Computed values

orthorhombic In4N3P in #25, point defect Hg_In (next to 4 N), 12.5% Hg doping by DFT-r2SCAN => lattice constant a 3.620 Å, lattice constant b 7.514 Å, lattice constant c 5.303 Å, mean distance from the doped site to its 4 nearest neighbours 2.340 Å, change in volume per atom 1.537 %
Sr2MgN2 in I4/mmm by DFT-r2SCAN => volume 20.2 Å³/atom
monoclinic GeN8Si5 in #6, neutral point defect Ge_Si (site 4 of 5), 28-atom simulation cell by HSE06@PBE => calculated widest gap near the Fermi level 5.526 eV, calculated gap between filled and empty levels 5.526 eV
monoclinic Mg4SeTe7Zn4 in #6 by PET-OMat-S+D3(BJ) (machine-learned potential) => volume 29.8 Å³/atom